First-principles data

Task: estimate the rev-vdW-DF2 result for the ScBr₃/Al₃Sc(111) adsorption system (Al/Sc-terminated, 8.6 CH₃/nm² preadsorbed) (in-plane cell area 1.16 nm²) (remark: the layer rearranges into a higher form than its reference, and a lower one may exist).
Answer: Sc-Br bond length within the adsorbate 2.50 Å